DFT results

compound & symmetry & case & method & remark & result \\
\hline
Ru & P63/mmc & free-standing 0.64 nm thick (0001) film, 3 atomic layers, 300 K, current along [11-20], by projection on atomic spheres & r2SCAN & - & G_layer/G_total (ballistic, layer 1 from the top) 38.1 %; G_layer/G_total (ballistic, layer 2 from the top) 23.9 % \\
hexagonal niobium disilicide (NbSi₂) & P6₂22 & free-standing [0001] nanowire (d = 0.65 nm), 15 atoms per repeat, as Nb5Si10, 300 K, current along the wire, by projection on atomic spheres & r2SCAN & partly reconstructed from the ideal cut & ballistic conductance fraction at undercoordinated sites 92.0 % \\
cubic cobalt monosilicide (CoSi) & P2₁3 & unsupported 1.1-nm-thick nanosheet with (100) faces, made, 20 atomic layers, both faces Co/Si-terminated and cut 1.32 Å above the next Co/Si layer, 300 K, current along the less conductive in-plane <100> axis, by projection on atomic spheres & r2SCAN & magnetic here, unlike the bulk, perhaps spuriously; functionals differ widely on its moments & fraction of the ballistic conductance carried by layer 19 from the top (Co) 11.5 %; fraction of the ballistic conductance carried by layer 20 from the top (Si) 1.7 % \\
cubic niobium (Nb) & Im3̄m & free-standing [110] nanowire (d = 0.83 nm), 14 atoms per repeat, 300 K, current along the wire, by projection on atomic spheres & r2SCAN & magnetic here, unlike the bulk, perhaps spuriously; functionals differ widely on its moments & ballistic conductance fraction at undercoordinated sites 95.0 % \\
tetragonal copper dialuminide (CuAl₂) & I4/mcm & unsupported 3.11-nm-thick nanosheet with (110) faces, made, 29 atomic layers, both faces Al-terminated and cut 1.35 Å above the next Al layer, 300 K, current along [001], by projection on atomic spheres & r2SCAN & - & fraction of the ballistic conductance carried by layer 19 from the top (Cu) 7.8 %; fraction of the ballistic conductance carried by layer 20 from the top (Al) 1.5 %; fraction of the ballistic conductance carried by layer 21 from the top (Al) 3.1 %; fraction of the ballistic conductance carried by layer 22 from the top (Al) 1.5 %; fraction of the ballistic conductance carried by layer 23 from the top (Cu) 7.6 %; fraction of the ballistic conductance carried by layer 24 from the top (Al) 1.6 % \\
cubic ruthenium aluminide (RuAl) & Pm3̄m & unsupported 1.05-nm-thick nanosheet with (110) faces, made, 5 atomic layers, 300 K, current along [001], by projection on atomic spheres & r2SCAN & magnetic here, unlike the bulk, perhaps spuriously; functionals differ widely on its moments & G_layer/G_total (ballistic, layer 1 from the top, Al/Ru) 21.4 %; G_layer/G_total (ballistic, layer 2 from the top, Al/Ru) 19.3 %; G_layer/G_total (ballistic, layer 3 from the top, Al/Ru) 18.6 % \\
cubic nickel monoaluminide (NiAl) & Pm3̄m & unsupported 1.07-nm-thick nanosheet with (111) faces, made, 13 atomic layers, both faces Al-terminated, with 7.1 O atoms/nm² adsorbed in an ordered layer on the top face, 300 K, current along [10-1], by projection on atomic spheres & r2SCAN & - & fraction of the ballistic conductance carried by layer 12 from the top (Ni) 12.8 %; fraction of the ballistic conductance carried by layer 13 from the top (Al) 1.7 % \\
cubic cobalt disilicide (CoSi₂) & Fm3̄m & unsupported 1.77-nm-thick nanosheet with (100) faces, made, 13 atomic layers, both faces Si-terminated, 300 K, current along [011], by projection on atomic spheres & r2SCAN & - & fraction of the ballistic conductance carried by layer 7 from the top (Si) 2.9 % \\
orthorhombic nickel monosilicide (NiSi) & Pnma & unsupported 1.11-nm-thick nanosheet with (001) faces, made, 16 atomic layers, both faces Si-terminated and cut 0.59 Å above the next Ni layer, 300 K, current along [010], by projection on atomic spheres & r2SCAN & - & fraction of the ballistic conductance carried by layer 1 from the top (Si) 5.0 %; fraction of the ballistic conductance carried by layer 2 from the top (Ni) 12.2 %; fraction of the ballistic conductance carried by layer 3 from the top (Ni) 10.4 %; fraction of the ballistic conductance carried by layer 4 from the top (Si) 2.1 %; fraction of the ballistic conductance carried by layer 5 from the top (Si) 2.0 %; fraction of the ballistic conductance carried by layer 6 from the top (Ni) 8.3 % \\
cubic rhodium (Rh) & Fm3̄m & unsupported 0.76-nm-thick nanosheet with (100) faces, made, 4 atomic layers, with 6.9 O atoms/nm² adsorbed in an ordered layer on the top face, 300 K, current along [011], by projection on atomic spheres & r2SCAN & - & relative contribution of adsorbed oxygen to the ballistic conductance 2.3 %; G_layer/G_total (ballistic, layer 1 from the top) 20.1 %; G_layer/G_total (ballistic, layer 2 from the top) 23.8 %; G_layer/G_total (ballistic, layer 3 from the top) 26.9 %; G_layer/G_total (ballistic, layer 4 from the top) 26.9 % \\
Os & P63/mmc & free-standing 4.97 nm thick (0001) film, 23 atomic layers, 300 K, current along [11-20], by projection on atomic spheres & r2SCAN & - & G_layer/G_total (ballistic, layer 7 from the top) 4.3 %; G_layer/G_total (ballistic, layer 8 from the top) 4.2 %; G_layer/G_total (ballistic, layer 9 from the top) 4.2 %; G_layer/G_total (ballistic, layer 10 from the top) 4.2 %; G_layer/G_total (ballistic, layer 11 from the top) 4.1 %; G_layer/G_total (ballistic, layer 12 from the top) 4.2 % \\
cubic tungsten (W) & Im3̄m & unsupported 1.83-nm-thick nanosheet with (111) faces, made, 20 atomic layers, 300 K, current along [10-1], by projection on atomic spheres & r2SCAN & - & G_layer/G_total (ballistic, layer 7 from the top) 4.1 %; G_layer/G_total (ballistic, layer 8 from the top) 4.2 %; G_layer/G_total (ballistic, layer 9 from the top) 4.0 %; G_layer/G_total (ballistic, layer 10 from the top) 3.8 % \\
cubic iridium (Ir) & Fm3̄m & unsupported 1.77-nm-thick nanosheet with (110) faces, made, 13 atomic layers, 300 K, current along [1-10], by projection on atomic spheres & r2SCAN & - & G_layer/G_total (ballistic, layer 7 from the top) 7.4 % \\
cubic copper (Cu) & Fm3̄m & free-standing [100] nanowire (d = 1.35 nm), 45 atoms per repeat, 300 K, current along the wire, by projection on atomic spheres & r2SCAN & - & ballistic conductance fraction at undercoordinated sites 49.0 % \\
TiSi2 & Fddd & free-standing 0.87 nm thick (111) film, with a the shortest axis and c the longest, 14 atomic layers, both faces Si-terminated and cut 0.28 Å above the next Si layer, 300 K, current along [1-10], by projection on atomic spheres & r2SCAN & partly reconstructed from the ideal cut & fraction of the ballistic conductance carried by layer 7 from the top (Si) 1.8 % \\
tetragonal niobium arsenide (NbAs) & I4₁md & unsupported 1.77-nm-thick nanosheet with (001) faces, made, 12 atomic layers, unlike faces with the top one Nb-terminated, with 8.3 H atoms/nm² adsorbed in an ordered layer on the top face, 300 K, current along the less conductive in-plane <100> axis, by projection on atomic spheres & r2SCAN & magnetic here, unlike the bulk, perhaps spuriously; functionals differ widely on its moments & fraction of the ballistic conductance carried by layer 6 from the top (As) 2.0 %; fraction of the ballistic conductance carried by layer 7 from the top (Nb) 12.5 %; fraction of the ballistic conductance carried by layer 8 from the top (As) 1.5 %; fraction of the ballistic conductance carried by layer 9 from the top (Nb) 10.0 %; fraction of the ballistic conductance carried by layer 10 from the top (As) 2.4 %; fraction of the ballistic conductance carried by layer 11 from the top (Nb) 13.2 % \\
cubic gold (Au) & Fm3̄m & unsupported 2.38-nm-thick nanosheet with (111) faces, made, 10 atomic layers, 300 K, current along [10-1], by projection on atomic spheres & r2SCAN & - & G_layer/G_total (ballistic, layer 1 from the top) 10.6 %; G_layer/G_total (ballistic, layer 2 from the top) 9.7 %; G_layer/G_total (ballistic, layer 3 from the top) 9.9 %; G_layer/G_total (ballistic, layer 4 from the top) 9.8 %; G_layer/G_total (ballistic, layer 5 from the top) 9.9 % \\
cubic scandium trialuminide (Al₃Sc) & Pm3̄m & free-standing [100] nanowire (d = 1.73 nm), 56 atoms per repeat, as Al42Sc14, 300 K, current along the wire, by projection on atomic spheres & r2SCAN & - & ballistic conductance fraction at undercoordinated sites 58.0 % \\
cubic molybdenum (Mo) & Im3̄m & unsupported 1.1-nm-thick nanosheet with (100) faces, made, 7 atomic layers, with 10.1 F atoms/nm² adsorbed in an ordered layer on the top face, 300 K, current along [001], by projection on atomic spheres & r2SCAN & its moments are unsure; a lower magnetic state may have been missed & G_layer/G_total (ballistic, layer 6 from the top) 7.3 %; G_layer/G_total (ballistic, layer 7 from the top) 31.5 % \\
cubic platinum (Pt) & Fm3̄m & free-standing [110] nanowire (d = 1.26 nm), 23 atoms per repeat, 300 K, current along the wire, by projection on atomic spheres & PBEsol & - & ballistic conductance fraction at undercoordinated sites 56.0 % \\
cubic cobalt aluminide (CoAl) & Pm3̄m & free-standing [110] nanowire (d = 1.31 nm), 48 atoms per repeat, as Al24Co24, 300 K, current along the wire, by projection on atomic spheres & PBEsol & the k-mesh may miscount a channel & ballistic conductance fraction at undercoordinated sites 74.0 % \\
hexagonal molybdenum phosphide (MoP) & P6̄m2 & unsupported 0.84-nm-thick nanosheet with (101̄0) faces, made, 6 atomic layers, unlike faces with the top one P-terminated, with 9.7 Cl atoms/nm² adsorbed in an ordered layer on the top face, 300 K, current along [0001], by projection on atomic spheres & r2SCAN & the adsorbed atoms are so close that they probably repel and overlap & relative contribution of adsorbed chlorine to the ballistic conductance 1.3 %; fraction of the ballistic conductance carried by layer 1 from the top (P) 1.4 %; fraction of the ballistic conductance carried by layer 2 from the top (Mo) 37.5 %; fraction of the ballistic conductance carried by layer 3 from the top (P) 2.2 %; fraction of the ballistic conductance carried by layer 4 from the top (Mo) 15.4 %; fraction of the ballistic conductance carried by layer 5 from the top (P) 2.2 % \\
cubic AlPt & P2₁3 & unsupported 1.71-nm-thick nanosheet with (100) faces, made, 14 atomic layers, both faces Al/Pt-terminated and cut 0.92 Å above the next Al/Pt layer, 300 K, current along the less conductive in-plane <100> axis, by projection on atomic spheres & r2SCAN & - & G_layer/G_total (ballistic, layer 13 from the top, Al/Pt) 12.4 %; G_layer/G_total (ballistic, layer 14 from the top, Al/Pt) 11.6 % \\
WC & P-6m2 & free-standing 0.61 nm diameter [0001] nanowire, 8 atoms per repeat, as W4C4, 300 K, current along the wire, by projection on atomic spheres & r2SCAN & partly reconstructed from the ideal cut; magnetic here, unlike the bulk, perhaps spuriously; functionals differ widely on its moments & ballistic conductance fraction at undercoordinated sites 75.0 % \\